DFT results

When β-cadmium oxalate is calculated with evGW0@r2SCAN, the calculated largest energy gap near the Fermi level is 6.501 eV and the calculated energy separation between the highest filled and lowest empty states is 6.501 eV.
We ran DFT-PBEsol on a neutral Rh-on-Ru antisite (site 1 of 3) in Y4Ru3Rh (space group P4/mmm) (32-atom cell) and found that its N(E) within ~0.4 eV of E_F is 0.654 states/eV per atom.
When Ga2CoFe4 (space group R-3m, rhombohedral) is calculated with DFT (r2SCAN), the total magnetic moment per atom is 1.64 μ_B/atom.
We ran B1WC on neutral lithium in an interstitial position in BiCoAsO5 (space group P-1, triclinic) (32 atoms/cell) (remark: doubtful) and found that its calculated largest energy gap near the Fermi level is 1.070 eV.
When the (100) facet of Pt8Fe2Mn (space group C2/m, monoclinic) (13.3-Å-thick slab) is calculated with hybrid DFT (HSE06), the calculated band gap E_g is 0.00 eV.
We ran vdW-DF3-opt1 on ordered Cs0.5Rb0.5Hg (space group P-1, triclinic) (remark: doubtful: it includes the strain energy of another functional's geometry) and found that its formation energy per atom is -0.26 eV/atom.
When a neutral tantalum-on-niobium antisite in Al3Co3NbTa (space group P4mm, tetragonal) (32 atoms/cell) is calculated with HISS, the N(E) within ~0.4 eV of E_F is 0.341 states/eV per atom, the spin polarisation near the Fermi level is 7.77 %, the M_tot per cell is 19.76 μB and the largest on-site spin moment is 2.187 μB.
We ran DFT-PBEsol on CsRb4Br5 (space group Immm) (remark: doubtful) and found that its harmonic mean of the directional hole effective masses is 1.354 m0.